Computed values

PET-OMat-S (machine-learned potential) predicts that a (100)-oriented surface of orthorhombic Ir2Co (space group Immm) (6.7 Å film) has a surface energy of 2.63 J/m².
PBE+D3(BJ) gives a (010)-oriented surface of orthorhombic InAl2Sb3 (space group Imm2) (20.2 Å film) (remark: doubtful: it includes the strain energy of another functional's geometry) a surface energy of 0.75 J/m².
DFT (PBEsol) predicts that a (10-10)-oriented surface of NiAs-type titanium monosulfide (5.6 Å film) (remark: doubtful: it includes the strain energy of another functional's geometry) has a surface energy of 1.21 J/m².
DFT (PBE) predicts that a (110)-oriented surface of orthorhombic ordered Zr0.5Ti0.5O2 (space group Pmc2_1) (7.2 Å film) has a surface energy of 0.36 J/m².
DFT (r2SCAN) gives a (010)-oriented surface of MnP-type palladium monogermanide (3.6 Å film) (remark: doubtful: it includes the strain energy of another functional's geometry) a surface energy of 0.99 J/m².
r2SCAN+rVV10 predicts that a (100)-oriented surface of orthorhombic ordered Hf0.75Zr0.25N (space group Imm2) (7.9 Å film) (remark: doubtful: it includes the strain energy of another functional's geometry) has a surface energy of 2.94 J/m².
DFT (r2SCAN) predicts that a (010)-oriented surface of monoclinic Hf2TiMoC4 (space group C2/m) (4.7 Å film) (remark: doubtful: it includes the strain energy of another functional's geometry) has a surface energy of 3.49 J/m².
MACE-MPA-0 (machine-learned potential) gives the (001) surface of RuSbS (space group P21/c) (8.6 Å film) a surface energy of 0.96 J/m².
MACE-MPA-0 (machine-learned potential) predicts that a (110)-oriented surface of L10 NiFe (space group P4/mmm) (3.5 Å film) has a surface energy of 2.08 J/m².
PET-MAD-S 1.6 (machine-learned potential) gives a (100)-oriented surface of orthorhombic PtPdGe2 (space group Pmn2_1) (5.5 Å film) a surface energy of 1.25 J/m².
DFT-LDA predicts that a (111)-oriented surface of face-centered cubic palladium (20.1 Å film) (remark: doubtful: it includes the strain energy of another functional's geometry) has a surface energy of 1.88 J/m². In the lab, Pd (fcc, Fm-3m) shows a mean surface energy of 2.1 J/m².
CHGNet 0.3.0 (machine-learned potential) predicts that a (11-20)-oriented surface of trigonal Ga2NP (space group P3m1) (7.1 Å film) has a surface energy of 0.21 J/m².
DFT (r2SCAN) predicts that a (100)-oriented surface of D022 NbPd3 (space group I4/mmm) (7.8 Å film) (remark: doubtful: it includes the strain energy of another functional's geometry) has a surface energy of 2.21 J/m².
rigid-ion Morse (force field) predicts that a (001)-oriented surface of rock-salt strontium oxide (space group Fm-3m) (13.0 Å film) has a surface energy of 0.59 J/m².
r2SCAN+rVV10 predicts that a (100)-oriented surface of tetragonal LaPd2Ge2 (space group I4/mmm) (8.7 Å film) (remark: doubtful: it includes the strain energy of another functional's geometry) has a surface energy of 1.46 J/m².
DFT (PBEsol) gives the (11-20) surface of NiCo2SiGe (space group P3m1) (3.8 Å film) a surface energy of 1.91 J/m².
DFT (PBEsol) gives the (010) surface of ZrTi3N4 (space group C2/m) (6.1 Å film) a surface energy of 2.95 J/m².
PET-OMAD-S (machine-learned potential) gives the (010) surface of ZrTi7N4 (space group Amm2) (3.5 Å film) a surface energy of 2.24 J/m².
DFT (PBEsol) gives the (110) surface of WGeSi (space group I4mm) (9.2 Å film) a surface energy of 2.22 J/m².
DFT-LDA gives a (0001)-oriented surface of trigonal Al2Cu (space group P-3m1) (18.7 Å film) (remark: doubtful: it includes the strain energy of another functional's geometry) a surface energy of 1.45 J/m².
EAM (force field) predicts that a (110)-oriented surface of tetragonal Ta2W (space group P4/mmm) (9.2 Å film) has a surface energy of 2.11 J/m².
WC gives a (111)-oriented surface of cubic RhAl3 (space group Pm-3m) (11.1 Å film) (remark: doubtful: it includes the strain energy of another functional's geometry) a surface energy of 0.77 J/m².
DFT (r2SCAN) gives a (0001)-oriented surface of h-BN-type magnesium oxide (8.5 Å film) (remark: doubtful: it includes the strain energy of another functional's geometry) a surface energy of 1.02 J/m². Measurements on MgO (Fm-3m) find a mean surface energy of 1 J/m² (298 K, in vacuum).
PET-OMat-S (machine-learned potential) gives a (111)-oriented surface of cubic NaTh3 (space group Pm-3m) (8.6 Å film) a surface energy of 0.76 J/m².
DFT (r2SCAN) gives a (110)-oriented surface of CsCl-type TiFe (12.4 Å film) a surface energy of 2.93 J/m².
PET-MAD-S 1.6 (machine-learned potential) gives a (001)-oriented surface of t-lanthanum niobate (11.7 Å film) a surface energy of 0.81 J/m².
PET-OMat-S (machine-learned potential) predicts that the (110) surface of AlN (space group F-43m) (9.3 Å film) has a surface energy of 2.28 J/m².
DFT-LDA gives the (001) surface of SrCuO2 (space group Cmcm) (8.0 Å film) a surface energy of 1.17 J/m².
DFT (r2SCAN) gives a (110)-oriented surface of tetragonal ordered PtCd0.5Zn0.5 (space group P4/mmm) (6.1 Å film) a surface energy of 1.46 J/m².
PET-OMAD-S (machine-learned potential) gives a (100)-oriented surface of orthorhombic TaV (space group Cmmm) (6.4 Å film) a surface energy of 2.74 J/m².
DFT-LDA gives a (11-20)-oriented surface of rhombohedral ordered Ga0.2Al0.8As (space group R3m) (4.1 Å film) (remark: doubtful: it includes the strain energy of another functional's geometry) a surface energy of 0.73 J/m².
DFT (r2SCAN) gives a (010)-oriented surface of monoclinic Ti5VC6 (space group C2/m) (9.0 Å film) (remark: doubtful: it includes the strain energy of another functional's geometry) a surface energy of 3.80 J/m².